crystal & space group & system & theory & result \\
\hline
Ru$_3$Ta & Pm$\bar{3}$m & - & PBE & incompressibility 288 GPa \\
Sb$_2$S$_3$ & - & free-standing 2D crystal & PBE & ionization potential 5.89 eV \\
AlGa$_2$P$_2$Sb & P3m1 & - & PET-OMat-S (machine-learned potential) & lowest optical-branch frequency at the BZ center (negative for an imaginary mode) 53.34 cm-1 \\
Nb$_3$Ta$_2$C$_2$N$_3$ & Amm2 & (001) plane strained biaxially by +1.2% & r2SCAN & distance from nitrogen to the furthest atom in its first coordination sphere 2.273 angstrom; lattice strain perpendicular to the (001) planes -0.692 % \\